SrAg2GaZn (space group No. 44) by PET-OMAD-S (machine-learned potential) (remark: doubtful: it relaxed to a cell whose proportions differ from the given one's by over 8%) => bulk modulus 60 GPa
GeTa3C3Sn (space group No. 38) by DFT (PBEsol) => bulk modulus 136 GPa
RuAl2 (space group No. 63) by DFT (r2SCAN) => bulk modulus 181 GPa
WTi4C5 (space group P-6m2) by MACE-MPA-0 (machine-learned potential) => bulk modulus 274 GPa
In3Ga2AsSb4 (space group No. 44) by PET-MAD-S 1.6 (machine-learned potential) => bulk modulus 47 GPa
Zr4CN3 (space group No. 139) by PET-OMat-S (machine-learned potential) => bulk modulus 235 GPa
Ca2In4SiGe3 (space group No. 8) by PET-MAD-S 1.6 (machine-learned potential) => bulk modulus 50 GPa
Sc2Cd (space group P63/mmc) by SevenNet-l3i5 (machine-learned potential) => bulk modulus 55 GPa
Ca2ZnY (space group No. 99) by DFT (PBEsol) => bulk modulus 30 GPa
SrLiAuGeS2Se2 (space group No. 1) by SevenNet-l3i5 (machine-learned potential) => bulk modulus 25 GPa
YHfZn4 (space group No. 123) by PET-OMAD-S (machine-learned potential) => bulk modulus 85 GPa
Ga3BN2P2 (space group P-4m2) by DFT (PBEsol) => bulk modulus 146 GPa
LiAgSe (space group No. 67) by MACE-MPA-0 (machine-learned potential) => bulk modulus 32 GPa
Ta2GaC (space group No. 160) by PET-OMAD-S (machine-learned potential) => bulk modulus 193 GPa
Mg3Co4Si4 (space group No. 217) by MACE-MPA-0 (machine-learned potential) => bulk modulus 122 GPa
Hg3S2Se (space group No. 186) by DFT (PBEsol) => bulk modulus 56 GPa